Simulation summary

Y4CuAuZn2 [No. 25] was studied in MACE-MPA-0 (machine-learned potential), where its incompressibility equals 66 GPa. Within PET-MAD-S 1.6 (machine-learned potential), Rb2Cd2SbBi [No. 99] (on the lattice of Rb2Cd2AsBi) is found to have an incompressibility of 29 GPa. Within DFT-PBEsol, BaCa3Mg4Bi4H4 [No. 107] is found to have an incompressibility of 38 GPa. Within SevenNet-l3i5 (machine-learned potential), RhBi2 [No. 12] is found to have an incompressibility of 45 GPa. Within DFT (r2SCAN), PbGa2 [I4/mmm] is found to have an incompressibility of 48 GPa. Within DFT-PBEsol, Cd3Zn3SSe5 [No. 156] is found to have an incompressibility of 58 GPa. Within SevenNet-0 (machine-learned potential), In4AlPAs4 [No. 44] is found to have an incompressibility of 50 GPa. Within MACE-MPA-0 (machine-learned potential), Rb2Li2ZrS4 [No. 5] is found to have an incompressibility of 15 GPa. ordered HgSe0.75S0.25 [No. 9] was studied in PET-MAD-S 1.6+D3(BJ) (machine-learned potential), where its incompressibility equals 22 GPa. Within PET-OMAD-S (machine-learned potential), Hf4ZnGaN2 [No. 187] is found to have an incompressibility of 150 GPa. Within MACE-MPA-0 (machine-learned potential), Nb3Co [No. 123] is found to have an incompressibility of 198 GPa. ZrTiCoSi2 [No. 119] was studied in DFT-PBEsol, where its incompressibility equals 157 GPa. Within PET-OMat-S (machine-learned potential), La3RuGa2Zn3 [No. 189] is found to have an incompressibility of 53 GPa. Within hybrid DFT (HSE06), LaMn2 [No. 227] (remark: not the ground state; doubtful) is found to have an incompressibility of 43 GPa. Within PET-OMAD-S (machine-learned potential), MgCdZn2S4 [No. 160] is found to have an incompressibility of 65 GPa. Within DFT (LDA), Ag2HfCl6 [R-3] is found to have an incompressibility of 34 GPa. CuCl2 (copper dichloride) [No. 14] was studied in optPBE-vdW, where its incompressibility equals 21 GPa. Within DFT (r2SCAN), BaCr2O5 [No. 59] is found to have an incompressibility of 74 GPa. ScPdLiAl [No. 216] (on the lattice of ScNiLiAl) was studied in MACE-MPA-0 (machine-learned potential), where its incompressibility equals 124 GPa. Al6PAs5 [No. 146] was studied in DFT (r2SCAN), where its incompressibility equals 79 GPa. Within MACE-MPA-0 (machine-learned potential), Rh4NiPtAl6 [No. 12] is found to have an incompressibility of 192 GPa. Within hybrid DFT (HSE06), BaMgPH [No. 129] (on the lattice of BaMgAsH) is found to have an incompressibility of 34 GPa. LiGa3As2Se2 [No. 115] was studied in MACE-MPA-0 (machine-learned potential), where its incompressibility equals 44 GPa. RbKSc2As2O [No. 107] was studied in SevenNet-l3i5 (machine-learned potential), where its incompressibility equals 35 GPa. KInBiH [No. 156] was studied in DFT-PBEsol, where its incompressibility equals 20 GPa. PuZn2 [No. 227] was studied in DFT (LDA), where its incompressibility equals 92 GPa. Nb3GeO6 [No. 182] was studied in MACE-MPA-0 (machine-learned potential), where its incompressibility equals 173 GPa. Co3Ni7 [No. 12] was studied in EAM (force field), where its incompressibility equals 180 GPa. La5OsSe4 [No. 87] was studied in PET-OMat-S (machine-learned potential), where its incompressibility equals 59 GPa. ScMoN2 [No. 25] was studied in PET-MAD-S 1.6 (machine-learned potential), where its incompressibility equals 239 GPa. SrCu5Te6 [No. 12] was studied in PET-MAD-S 1.6 (machine-learned potential), where its incompressibility equals 48 GPa. LiLuPtGe [F-43m] was studied in DFT-PBEsol, where its incompressibility equals 115 GPa.